With r2SCAN, we obtain for Be+Ge co-substituted GaN in the zinc blende structure (cation site fractions: Be 4.17%, Ge 4.17%) (zero pressure, one Ga44Be2Ge2N48 SQS) (remark: the same calculation in HSE06 missed its lab check) a computed electronic band gap (counting any defect levels) of 2.13 eV.
Calculations on polar orthorhombic (Pca21) Hf0.5Zr0.5O2 with Sr on 3.12% of the cation sites and compensating vacancies on 1.56% of the O sites ((111) film at +2% biaxial strain, one quasi-random Zr16Hf15SrO63 cell, uniform polarization reversal with the polar and spacer layers swapping roles) with HSE06 on r2SCAN+rVV10 geometries (remark: another path to the same state is lower) yield a computed electronic band gap (at the transition state) of 5.30 eV.
Calculations on wz-ZnO with Zr and compensating vacancies on 2.08% and 2.08% of the cation lattice sites, respectively (zero pressure, one Zn46ZrO48 SQS) with HSE06 on r2SCAN+rVV10 geometries (remark: this method missed its lab check) yield a computed electronic band gap (counting any defect levels) of 2.37 eV.
With HSE06 on r2SCAN+rVV10 geometries, we obtain for GaN:Li,Hf (12.5 and 25 cat%, respectively), layered hexagonal structure with the layers fixed flat (zero pressure, one Ga30Hf12Li6N48 SQS) (remark: this method missed its lab check) a computed electronic band gap (counting any defect levels) of 2.56 eV.
With HSE06 on r2SCAN+rVV10 geometries, we obtain for Li-Al co-doped wurtzite ZnO with 25% Li and 25% Al on the cation sites (zero stress, one Zn24Li12Al12O48 SQS supercell, best unconstrained minimum-energy path found for switching 48 f.u.) a computed electronic band gap (at the transition state) of 2.66 eV.
Calculations on Ti-alloyed polar Pca2₁ Hf0.5Zr0.5O2 with Ti on 12.5% of cation sites ((111) film, equibiaxial strain 0%, one SQS realization (Hf14Zr14Ti4O64), lowest unconstrained path found for polarization switching in 32 f.u.) with HSE06 on r2SCAN+rVV10 geometries yield a computed electronic band gap (at the transition state) of 4.96 eV.
Calculations on Sc:HfO2 in the non-polar Pbcn phase, with Sc on 6.25% of cation sites and compensating V_O on 1.56% of O sites (epitaxial constraint: polar phase (001), biaxial strain -1%, orientation of lowest energy for this phase, 1 SQS, Hf30Sc2O63) with HSE06 on r2SCAN+rVV10 geometries (remark: not checked against measurements) yield a computed electronic band gap (counting any defect levels) of 5.44 eV.
Calculations on polar orthorhombic (Pca21) Hf0.5Zr0.5O2 with La on 6.25% of the cation sites and Ta on 6.25% of the cation sites ((001) film, equibiaxial strain 0%, one SQS realization (Hf14Zr14La2Ta2O64), lowest unconstrained path found for polarization switching in 32 f.u.) with HSE06 on r2SCAN+rVV10 geometries yield a computed electronic band gap (at the transition state) of 5.46 eV.